According to r²SCAN+U, Fe4As5O13 in P-1 has a crystal density of 4.44 g/cm^3 and an energy relative to the most stable decomposition products of -10 meV per atom. When it is measured, the density is 4.3 g/cm³ (schneiderhöhnite). According to PBEsol, CuNb<sub>3</sub>O<sub>8</sub> in #14 has a shear elastic modulus of 53 GPa and an elastic modulus (E) of 141 GPa.